{"formula": "a-In–Ga–Zn–O with cation ratio In:Ga:Zn = 1:2:1", "case": "O atom (neighbours Ga at 1.83 Å (which has 3 O), Zn at 1.88 Å (4 O), In at 2.08 Å (5 O); 3.28 Å from the defect) at an O vacancy (charge +1; the missing O was bonded to 2 Ga and 1 Zn; nearest metals Zn at 1.8 Å, Ga at 1.9 Å, Ga at 2.3 Å, Ga at 2.9 Å and Ga at 3.6 Å)", "xc": "DFT (r2SCAN)", "remark": "not checked against measurements; a learned potential made the glass; this form is never the stable one in HSE06", "Fermi contact coupling A_iso of ¹⁷O [MHz]": -60.7, "smallest-magnitude principal value of the ¹⁷O hyperfine tensor [MHz]": -51.6, "principal value of A(¹⁷O) with the second-largest magnitude [MHz]": -52.0, "principal ¹⁷O hyperfine coupling constant of largest magnitude [MHz]": -78.4}
{"formula": "clean Si(001)-2×1", "case": "reaction SiHCl(g) → SiHCl* (addition to dangling bonds; the Si atom bridges the two sites) at the two atoms of one dimer (bare Si and bare Si), 2.36 nm² cell", "xc": "r²SCAN+rVV10", "remark": "this method missed its lab check on barriers; no saddle was found", "forward barrier from the beginning of the reaction path [eV]": 0.00}
{"formula": "vacancy-compensated Sr-doped Pca2₁ HfO2, Sr on 3.12% of cation sites and vacancies on 1.56% of O sites", "case": "(001) film, -3% biaxial strain, Hf31SrO63 SQS cell, homogeneous polarization switching via the tetragonal phase", "xc": "HSE06 on r²SCAN+rVV10 geometries", "remark": "not checked against measurements", "energy barrier to polarisation reversal, ΔEb [meV per formula unit]": 64.9}
{"formula": "WSe2 (5 ML, layer sequence AbA BaB AbA BaB AbA)", "case": "stacking listed bottom to top, anions in uppercase", "xc": "HSE06 on r²SCAN+rVV10 geometries", "remark": "not checked against measurements", "⟨φ⟩_2 − ⟨φ⟩_1 (layer averages of the electrostatic potential at the atoms, numbered from the lowest layer) [mV]": 7.5, "⟨φ⟩_3 − ⟨φ⟩_2 (layer averages of the electrostatic potential at the atoms, numbered from the lowest layer) [mV]": 0.1, "⟨φ⟩_4 − ⟨φ⟩_3 (layer averages of the electrostatic potential at the atoms, numbered from the lowest layer) [mV]": -0.1, "⟨φ⟩_5 − ⟨φ⟩_4 (layer averages of the electrostatic potential at the atoms, numbered from the lowest layer) [mV]": -7.5}
{"formula": "gaseous Mo(CH2CHCH2)Cp(CO)", "xc": "ωB97M-V//ωB97X-D3(BJ)", "ground-state spin multiplicity": 1}
{"formula": "gas-phase reaction Hf(NEtMe)4 + HF → HfF(NEtMe)3 + HNEtMe", "xc": "r²SCAN-D4//PBE0-D3(BJ)", "remark": "not checked against measurements; the reactants first form a complex; a lower saddle may have been missed; the barrier from the reactants' complex may be much higher", "ΔH^‡ at 298 K for one step, referenced to isolated reactants [kJ mol⁻¹]": -58.2}
{"formula": "zinc-blende Si0.5Ge0.5", "case": "vacancy on the silicon sublattice, an ordered alloy, charge -1, spin 3/2, about Td symmetry, nucleus: Si with 4 Ge at 2.40 to 2.41 Å, 4.76 Å from the atom with the most spin, mean of 12 alike", "xc": "DD-PBE0 on HSE06 geometries", "spin-up minus spin-down electron count in the atom's Voronoi cell [electrons]": 0.000}
{"formula": "gaseous Co(CO)2(NO)(N2)⁺", "case": "doublet, cation of: dicarbonyl(dinitrogen)(nitrosyl)cobalt", "xc": "ωB97X-D3(BJ)", "Co Hirshfeld charge [e]": 0.24, "Hirshfeld group charge per coordinated carbonyl [e]": 0.18, "Hirshfeld charge on the nitrosyl ligand [e]": 0.20, "Hirshfeld charge on the dinitrogen ligand [e]": 0.20, "Co Hirshfeld spin population": 1.75, "Hirshfeld spin population per carbonyl ligand": 0.01}
{"formula": "monoclinic hafnia", "case": "nickel substituting for hafnium, charge -1, spin 1/2, about C1 symmetry, nucleus: O with 1 Ni at 1.86 Å and 2 Hf at 2.05 to 2.06 Å, 1.86 Å from the atom with the most spin", "xc": "hybrid DFT (HSE06)", "remark": "the ground state is unsure", "smallest-magnitude principal value of the ¹⁷O hyperfine tensor [MHz]": 7.93, "principal component of A(¹⁷O) with the second-largest magnitude [MHz]": -15.2, "¹⁷O principal hyperfine coupling constant (largest in magnitude) [MHz]": -15.5, "core correction A1c to the ¹⁷O Fermi-contact hyperfine coupling [MHz]": -8.21}
{"formula": "CoH(PF3) adsorbed on CoSi(100) exposing both Co and Si atoms", "xc": "rev-vdW-DF2", "Bader charge on the adsorbate (net) [e]": -0.49, "work function change upon adsorption at one adsorbate per 1.17 nm² [eV]": 0.38, "highest harmonic vibrational frequency of the adsorbate [cm-1]": 1278}
{"formula": "InAs", "sg": "F-43m", "case": "As on In's site at the coherent twin boundary on (111), a rotation twin, charge 0", "xc": "HSE06 on r²SCAN geometries", "remark": "not checked against measurements", "E_seg at the site nearest the fault plane, negative for binding [eV]": -0.016, "segregation energy at the lowest-energy site near the fault (negative = bound) [eV]": -0.045}
{"formula": "gas-phase reaction GaHEt2 → GaHEt + Et", "xc": "PBE0-D3(BJ)", "initial-state Ga-C bond length for the ligand that is lost [Å]": 1.968, "summed Wiberg-Mayer bond order to the departing ligand": 0.89, "k_rel (relaxed force constant) of the bond undergoing dissociation [N/m]": 222, "q_Bader(LG), reactant (LG = leaving group) [e]": -0.41, "unrelaxed electronic dissociation energy [kJ mol⁻¹]": 334}
{"formula": "*SiCH3 → *CH3 + *Si over Ni(111)", "xc": "optB88-vdW//rev-vdW-DF2", "remark": "the same calculation in rev-vdW-DF2 missed its lab check", "transition-state energy relative to the adsorbed reactant [eV]": 1.39}
{"formula": "step from cyclo[CCCHCHCHCH]* and O* (initial state) to cyclo[CCCCHCHCH]* and OH* (final state) on the Rh(211) facet", "xc": "rev-vdW-DF2", "remark": "not checked against measurements", "ΔE_rxn (species adsorbed separately) [eV]": 0.19}
{"formula": "AlN(10-10), with one NH2 on each top Al and one H on each top N, after replacing 6.5 NH2 per nm² by Cl", "case": "reaction NH2(surface) + HCl(g) → Cl(surface) + NH3(g), cell area 0.93 nm²", "xc": "HSE06//r²SCAN+rVV10", "remark": "not checked against measurements", "mean reaction energy between zero coverage and this coverage [eV]": -0.80, "interval-averaged reaction energy (coverage from 4.3/nm² to the current coverage) [eV]": -0.44}
{"formula": "gas-phase DEA channel SiCl2(OH)2 + e⁻ → SiCl2(OH)⁻ + OH", "xc": "B2GP-PLYP-D3(BJ)//ωB97X-D3(BJ)", "remark": "not checked against measurements", "thermodynamic threshold energy at 0 K [eV]": 3.11}
{"formula": "methylated amorphous SiO2 with 2.8 × 10¹⁴ Si-CH3/cm² and 1.4 × 10¹⁴ OH/cm² (SiOCH model)", "case": "bis(cyclopentadienyl)ruthenium adsorbed on a full inhibitor layer of (dimethylamino)trimethylsilane (bound by SiMe3(NMe2) + H* → SiC3H9* + C2H7N; 0.7 per nm²), supercell area of 1.45 nm²", "xc": "r²SCAN+rVV10", "remark": "one patch of a glass that a learned potential made; the slab may have a lower form", "nearest-neighbour distance from the molecule's H to surface O [Å]": 2.37, "vertical position of the precursor's Ru atom relative to the topmost non-hydrogen atom of the unperturbed layer, positive above [Å]": 0.3, "adsorbate net charge from Bader analysis [e]": 0.01}
{"formula": "Br-atom loss on electron ionization of gaseous PH2Br (products: PH2⁺ + Br + 2 e⁻)", "xc": "CCSD(T)//ωB97X-D3(BJ)", "remark": "not checked against measurements", "thermodynamic threshold energy at 0 K [eV]": 12.44}
{"formula": "gaseous HfHCl", "case": "name: chlorohydridohafnium", "xc": "ωB97M-V//ωB97X-D3(BJ)", "remark": "spin-contaminated", "ΔE_elec(triplet − singlet) [eV]": 0.41}
{"formula": "gas-phase reaction Sr(OiPr)2 → Sr(OiPr) + OiPr", "xc": "PBE0-D3(BJ)", "initial-state Sr-O bond length for the ligand that is lost [Å]": 2.152, "summed Wiberg-Mayer bond order to the departing ligand": 0.33, "k_rel (relaxed force constant) of the bond undergoing dissociation [N/m]": 199, "q_Bader(LG), reactant (LG = leaving group) [e]": -0.82, "unrelaxed electronic dissociation energy [kJ mol⁻¹]": 377}
{"formula": "ordered Hf0.5Zr0.5O2", "sg": "No. 7", "case": "complex formed by aluminum substituting for hafnium and fluorine substituting for oxygen, ordered alloy, ground-state structure in each charge state", "xc": "DD-r²SCAN", "remark": "not checked against measurements", "(-1/-2) level relative to the valence band maximum [eV]": 5.97, "shift per unit pressure of the (-1/-2) defect level measured from the valence band edge, ET − EV [meV/GPa]": 15, "pressure derivative of the (-1/-2) level depth below the conduction-band minimum [meV/GPa]": -1}
{"formula": "Sb + I system (two neutral atoms in free space)", "case": "lowest-lying state found, measured from the free-atom dissociation limit", "xc": "scalar-relativistic Hartree-Fock", "remark": "not checked against measurements", "E_int at R = 0.35 Å [eV]": 9786.4, "E_int at R = 0.4 Å [eV]": 6872.0, "E_int at R = 0.45 Å [eV]": 4978.9, "E_int at R = 0.5 Å [eV]": 3690.3, "E_int at R = 0.6 Å [eV]": 2091.3, "E_int at R = 0.7 Å [eV]": 1243.2}
{"formula": "[VF(H2O)5]²⁺(aq) ⇌ [VF(OH)(H2O)4]⁺(aq) + H⁺(aq)", "xc": "ωB97M-V/C-PCM//B3LYP-D4 with no outer waters and a literature proton hydration energy", "remark": "the same calculation in ωB97M-V/SMD missed its lab check", "pKa value at 25 °C": -7.7}
{"formula": "amorphous InGaZnO4", "case": "O atom (bonded to 2 In and 1 Ga; 3.48 Å from the defect) at interstitial H (charge +1; as a hydroxyl; nearest metals Ga at 2.4 Å, Ga at 2.5 Å, In at 2.5 Å, In at 2.6 Å and Zn at 3.3 Å)", "xc": "HSE06 on r²SCAN geometries", "remark": "such values missed their lab check; a learned potential made the glass", "¹⁷O quadrupolar coupling constant C_Q [MHz]": 5.42}
{"formula": "MoO2Cl2 adsorbed on GaN(0001), with OH on three in four of the top Ga atoms and H2O on the rest", "case": "coverage 0.95 per nm², intact", "xc": "rev-vdW-DF2//r²SCAN+rVV10", "remark": "not checked against measurements; the slab has an unscreened polarization field; the surface is metastable, as it has a lower form; a bond of the surface opens", "binding energy to the surface (negative if bound) [eV]": -0.91}
{"formula": "Mg-doped wurtzite ZnO with Mg on 8.33% of cation sites", "case": "σ = 0, single SQS configuration, Zn44Mg4O48", "xc": "r²SCAN+rVV10", "remark": "not checked against measurements", "a-axis length [Å]": 3.228, "cell length c [Å]": 5.189}
{"formula": "amorphous Si3N4 with surface densities of 4.3 NH2 and 4.3 NH per nm²", "case": "reaction [C5H7O2]* + Hf(NEtMe)4 → NEtMe* + [C5H7O2]Hf(NEtMe)3 (Hf(NEtMe)4 = tetrakis(ethylmethylamido)hafnium) at a full inhibitor layer of acetylacetone (enol) (bound by Hacac + NH2* → C5H7O2* + NH3; 3.4 per nm²), at a gas pressure of 10 Pa, in a 1.16 nm² simulation cell", "xc": "transition-state theory on r²SCAN+rVV10", "remark": "not checked against measurements; from a constrained structure, not a true saddle; its edge-sharing tetrahedra may be unusually reactive; one patch of a glass that a learned potential made; other bonds change too; the final products' energy is unknown; the slab has a lower form; with estimated vibrations", "base-10 logarithm of the per-site net rate in s⁻¹ at 150 °C, assuming no competing reactions": -65.0, "base-10 logarithm of the per-site net rate in s⁻¹ at 250 °C, assuming no competing reactions": -53.6, "base-10 logarithm of the per-site net rate in s⁻¹ at 350 °C, assuming no competing reactions": -45.8}
{"formula": "normal spinel magnesium aluminum oxide", "case": "copper substituting for aluminum", "xc": "DFT (r2SCAN)", "remark": "the spin is unsure", "number of unpaired electrons (q = +2)": 0.0, "number of unpaired electrons (q = +1)": 1, "number of unpaired electrons (q = 0)": 2, "number of unpaired electrons (q = -1)": 1, "number of unpaired electrons (q = -2)": 0.0, "μ_Cu in the PAW sphere at defect charge state q = +1 [μB]": 0.43}
{"formula": "reaction TiBr* + H* → Ti* + HBr* on Si-terminated C49-TiSi2(021) (axes a < c < b)", "xc": "RPBE//rev-vdW-DF2", "remark": "this method puts whole depositions too far uphill", "ΔE_rxn (species adsorbed separately) [eV]": 2.26}
{"formula": "BHOC(CH3)(CHC(CH3)(O))* → acac* + BH* on Ru(0001)", "case": "acac: acetylacetonate", "xc": "r²SCAN+rVV10//rev-vdW-DF2", "remark": "the same calculation in rev-vdW-DF2 missed its lab check", "transition-state energy relative to the adsorbed reactant [eV]": 1.23}
{"formula": "bixbyite indium(III) oxide", "sg": "No. 206", "case": "interstitial oxygen, charge -1, spin 1/2, about C1 symmetry, nucleus: O with 4 In at 2.14 to 2.21 Å, 2.67 Å from the atom with the most spin", "xc": "r²SCAN on HSE06 geometries", "remark": "this charge is never the stable one; in a test radical the isotropic part was over 25% off the all-electron value", "isotropic ¹⁷O hyperfine constant A_iso [MHz]": -10.7, "anisotropic part b of the ¹⁷O hyperfine interaction (A∥ = a_iso + 2b) [MHz]": -8.54}
{"formula": "an N vacancy near the interface of Si3N4 on the polar faces of Al0.25Ga0.75N", "case": "1.4 Å into the Al0.25Ga0.75N from interface 1, the metal face, (0001), of Al0.25Ga0.75N against Si3N4, total charge +2, reaction: H in the N vacancy → the vacancy + H on a nearby anion", "xc": "HSE06 + transition-state theory with a kT/h prefactor", "remark": "one path at one site in one model; not checked against measurements", "log10 kf (kf in s⁻¹, ZPE-corrected) at 125 °C": -16.5, "log10 kf (kf in s⁻¹, ZPE-corrected) at 400 °C": -4.3}